compound & symmetry & system & theory & remark & result \\
\hline
SnGeS2 & - & sheet, on the lattice of SnGeSe2 & RPBE & doubtful & electron affinity 3.49 eV \\
MoSeTe & #11 & (001)-plane biaxial strain: +1.6%, cell clamped out of plane & DFT (LDA) & - & density of states within about 0.4 eV of the Fermi level 0.385 states/eV per atom \\
Co4GeSi3 & P21 & - & PET-OMat-S (machine-learned potential) & - & volume 11.3 Å³/atom \\
rutile germanium oxide & #136 & [100] axis strained uniaxially by +1.6% & GLLB-SC & - & mean electron effective mass 0.26 m_e \\